Simulation summary

[r2SCAN meta-GGA] S-segregated Rh(111)/wz-AlN(000-1) coincidence interface, N-terminated, preferred site, area per solute 0.75 nm², surface cell ratio 4:3, relative rotation 30°, residual AlN strain -0.1% / -0.1% (remark: an idealized interface, with no sites tried inside the AlN): shortest S-Rh distance from the solute = 2.35 Å, shortest S-N distance from the solute = 3.16 Å, net atomic charge of the S solute (Bader) = -0.29 e, V_Vor(S solute) = 12.9 Å³